DFT results

boron monophosphide (No. 166)
functional: GGA-PBE
density: 2.936 g/cc
average nearest-neighbor distance ⟨d_NN⟩: 1.870 Å
lattice constant a: 3.221 Å
c-axis length: 15.78 Å
B-site bond length averaged over the 4 nearest neighbours: 1.917 Å
experiment: BP (cubic, F-43m): density 2.97 g/cm³ (theoretical density)

SnSTe (No. 160)
functional: r²SCAN+D3(BJ)
density: 5.775 g/cc
average nearest-neighbor distance ⟨d_NN⟩: 2.805 Å
lattice constant a: 3.591 Å
c-axis length: 21.50 Å
Sn-site bond length averaged over the 3 nearest neighbours: 2.582 Å

TaVSe₅ (tantalum vanadium selenide) (No. 107)
functional: GGA-PBEsol
density: 4.108 g/cc
average nearest-neighbor distance ⟨d_NN⟩: 2.333 Å
lattice constant a: 6.575 Å
c-axis length: 11.72 Å
V-site bond length averaged over the 5 nearest neighbours: 2.337 Å

Sn₃SiC₄ (No. 215), (001) in-plane biaxial strain of +1.5%
functional: GGA-PBEsol
density: 6.162 g/cc
average nearest-neighbor distance ⟨d_NN⟩: 2.029 Å
d_min(Si–first shell): 1.939 Å
longest center-to-vertex distance in the Si coordination polyhedron: 1.939 Å
relative change in the (001) interplanar spacing: -1.369 %

CuNbP₂ (copper niobium phosphide) (No. 166)
functional: GGA-PBEsol
density: 6.192 g/cc
average nearest-neighbor distance ⟨d_NN⟩: 2.494 Å
lattice constant a: 3.095 Å
c-axis length: 21.18 Å
Cu-site bond length averaged over the 12 nearest neighbours: 2.786 Å

cubic rubidium tribromoplumbate
functional: r²SCAN
density: 4.245 g/cc
average nearest-neighbor distance ⟨d_NN⟩: 3.209 Å
lattice constant a: 5.927 Å
Rb-site bond length averaged over the 12 nearest neighbours: 4.191 Å

SnMgSe₂ (tin magnesium selenide) (No. 99)
functional: rev-vdW-DF2
density: 4.581 g/cc
average nearest-neighbor distance ⟨d_NN⟩: 2.686 Å
lattice constant a: 5.154 Å
c-axis length: 4.107 Å
Se-site bond length averaged over the 4 nearest neighbours: 2.770 Å

Sb₄Si₃O₁₂ (No. 220)
functional: GGA-PBEsol
density: 4.697 g/cc
average nearest-neighbor distance ⟨d_NN⟩: 1.728 Å
lattice constant a: 10.26 Å
Sb-site bond length averaged over the 3 nearest neighbours: 2.025 Å

CoFeCTe (No. 31)
functional: GGA-PBEsol
density: 8.000 g/cc
average nearest-neighbor distance ⟨d_NN⟩: 1.958 Å
lattice constant a: 3.581 Å
cell parameter along the b axis: 6.028 Å
c-axis length: 4.892 Å
Co-site bond length averaged over the 3 nearest neighbours: 1.878 Å

Ca2ScNbO6 (P4/mmm)
functional: GGA-PBEsol
density: 4.105 g/cc
average nearest-neighbor distance ⟨d_NN⟩: 2.096 Å
lattice constant a: 3.980 Å
c-axis length: 8.018 Å
Ca-site bond length averaged over the 12 nearest neighbours: 2.837 Å

tantalum hemihydride (No. 12)
functional: GGA-PBE
density: 15.61 g/cc
average nearest-neighbor distance ⟨d_NN⟩: 1.932 Å
lattice constant a: 4.866 Å
cell parameter along the b axis: 3.259 Å
c-axis length: 4.903 Å
conventional unit-cell parameter β: 96.77 deg

CdSnSb₂ (cadmium tin antimonide) (No. 122)
functional: GGA-PBEsol
density: 5.748 g/cc
average nearest-neighbor distance ⟨d_NN⟩: 2.806 Å
lattice constant a: 6.519 Å
c-axis length: 12.90 Å
Sb-site bond length averaged over the 4 nearest neighbours: 2.813 Å

CrMoO₆ (chromium molybdenum oxide) (No. 38)
functional: rev-vdW-DF2
density: 4.159 g/cc
average nearest-neighbor distance ⟨d_NN⟩: 1.748 Å
lattice constant a: 3.626 Å
cell parameter along the b axis: 3.654 Å
c-axis length: 14.70 Å
Cr-site bond length averaged over the 5 nearest neighbours: 1.800 Å

ZrSiO (P4/nmm)
functional: GGA-PBE
density: 5.590 g/cc
average nearest-neighbor distance ⟨d_NN⟩: 2.252 Å
lattice constant a: 3.313 Å
c-axis length: 7.325 Å
O-site bond length averaged over the 5 nearest neighbours: 2.373 Å

Bi₂PbSnO₆ (bismuth lead tin oxide) (No. 148)
functional: GGA-PBE
density: 8.178 g/cc
average nearest-neighbor distance ⟨d_NN⟩: 2.199 Å
lattice constant a: 6.333 Å
c-axis length: 14.73 Å
Bi-site bond length averaged over the 6 nearest neighbours: 2.422 Å

ZrCr₃N₄ (zirconium chromium nitride) (No. 65)
functional: GGA-PBE
remark: not the ground state
density: 6.393 g/cc
average nearest-neighbor distance ⟨d_NN⟩: 2.103 Å
lattice constant a: 5.992 Å
cell parameter along the b axis: 8.550 Å
c-axis length: 3.075 Å
Cr-site bond length averaged over the 6 nearest neighbours: 2.121 Å

La₂LuAlO₆ (lanthanum lutetium aluminum oxide) (No. 187)
functional: r²SCAN
density: 6.420 g/cc
average nearest-neighbor distance ⟨d_NN⟩: 2.095 Å
lattice constant a: 3.782 Å
c-axis length: 12.02 Å
Lu-site bond length averaged over the 5 nearest neighbours: 2.179 Å

WO3 (Pm-3m), +0.75% biaxial strain in the (001) plane
functional: GGA-PBEsol
density: 6.945 g/cc
average nearest-neighbor distance ⟨d_NN⟩: 1.904 Å
d_min(O–first shell): 1.896 Å
longest center-to-vertex distance in the O coordination polyhedron: 1.912 Å
relative change in the (001) interplanar spacing: -0.104 %
experiment: unstrained WO3 (P21/c): density 7.16 g/cm³

ZrNbN₂ (zirconium niobium nitride) (No. 123)
functional: GGA-PBE
density: 7.696 g/cc
average nearest-neighbor distance ⟨d_NN⟩: 2.251 Å
lattice constant a: 3.184 Å
c-axis length: 4.515 Å
Nb-site bond length averaged over the 6 nearest neighbours: 2.253 Å

TiSiC2 (P63mc)
functional: GGA-PBEsol
density: 3.580 g/cc
average nearest-neighbor distance ⟨d_NN⟩: 1.922 Å
lattice constant a: 3.191 Å
c-axis length: 21.04 Å
Ti-site bond length averaged over the 4 nearest neighbours: 2.007 Å

FeCo2Si (Fm-3m), -1% biaxial strain in the (001) plane
functional: GGA-PBEsol
density: 7.800 g/cc
average nearest-neighbor distance ⟨d_NN⟩: 2.408 Å
d_min(Si–first shell): 2.408 Å
longest center-to-vertex distance in the Si coordination polyhedron: 2.408 Å
relative change in the (001) interplanar spacing: 1.691 %

K₂TaSbO₆ (No. 225)
functional: GGA-PBE
density: 6.095 g/cc
average nearest-neighbor distance ⟨d_NN⟩: 2.173 Å
lattice constant a: 8.040 Å
K-site bond length averaged over the 3 nearest neighbours: 2.843 Å

Ta₃Fe₃S₈ (tantalum iron sulfide) (No. 166)
functional: GGA-PBE
density: 6.432 g/cc
average nearest-neighbor distance ⟨d_NN⟩: 2.287 Å
lattice constant a: 6.952 Å
c-axis length: 17.89 Å
Ta-site bond length averaged over the 6 nearest neighbours: 2.487 Å

MgZnBr₄ (magnesium zinc bromide) (No. 65)
functional: GGA-PBE
density: 4.104 g/cc
average nearest-neighbor distance ⟨d_NN⟩: 2.600 Å
lattice constant a: 9.239 Å
cell parameter along the b axis: 9.362 Å
c-axis length: 3.829 Å
Br-site bond length averaged over the 3 nearest neighbours: 2.697 Å

PbGeSSe (No. 6)
functional: rev-vdW-DF2
density: 6.364 g/cc
average nearest-neighbor distance ⟨d_NN⟩: 2.735 Å
lattice constant a: 4.314 Å
cell parameter along the b axis: 4.072 Å
c-axis length: 11.64 Å
conventional unit-cell parameter β: 94.25 deg

Zr3C2 (P63/mmc)
functional: GGA-PBEsol
density: 6.401 g/cc
average nearest-neighbor distance ⟨d_NN⟩: 2.257 Å
lattice constant a: 3.296 Å
c-axis length: 16.42 Å
mean first-shell distance ⟨R⟩ for the Zr site: 2.297 Å

WMo₂N₃ (tungsten molybdenum nitride) (No. 12), 50% unlike-species pairs, C2/m ordering
functional: r²SCAN
density: 11.52 g/cc
average nearest-neighbor distance ⟨d_NN⟩: 2.169 Å
lattice constant a: 12.46 Å
cell parameter along the b axis: 2.844 Å
c-axis length: 7.558 Å
conventional unit-cell parameter β: 115.8 deg

NaCuGaS₃ (sodium copper gallium sulfide) (No. 44)
functional: GGA-PBE
density: 3.731 g/cc
average nearest-neighbor distance ⟨d_NN⟩: 2.379 Å
lattice constant a: 3.539 Å
cell parameter along the b axis: 4.548 Å
c-axis length: 13.96 Å
Ga-site bond length averaged over the 7 nearest neighbours: 2.718 Å

HfRuTi₂O₈ (hafnium ruthenium titanium oxide) (No. 12)
functional: GGA-PBEsol
density: 6.399 g/cc
average nearest-neighbor distance ⟨d_NN⟩: 1.966 Å
lattice constant a: 9.313 Å
cell parameter along the b axis: 6.010 Å
c-axis length: 4.667 Å
conventional unit-cell parameter β: 90.51 deg

Tl2NCl (Pmn21)
functional: rev-vdW-DF2
density: 7.920 g/cc
average nearest-neighbor distance ⟨d_NN⟩: 2.558 Å
lattice constant a: 3.569 Å
cell parameter along the b axis: 8.814 Å
c-axis length: 6.108 Å
mean first-shell distance ⟨R⟩ for the Tl site: 2.751 Å

SrPbCrNbO₆ (No. 216), (001) in-plane biaxial strain of -1.5%
functional: GGA-PBE
density: 7.180 g/cc
average nearest-neighbor distance ⟨d_NN⟩: 2.129 Å
d_min(Pb–first shell): 2.774 Å
longest center-to-vertex distance in the Pb coordination polyhedron: 2.810 Å
relative change in the (001) interplanar spacing: 1.084 %

NaLiBi₂O₆ (sodium lithium bismuth oxide) (No. 146)
functional: GGA-PBE
density: 6.185 g/cc
average nearest-neighbor distance ⟨d_NN⟩: 2.115 Å
lattice constant a: 5.610 Å
c-axis length: 16.07 Å
mean first-shell distance ⟨R⟩ for the Bi site: 2.135 Å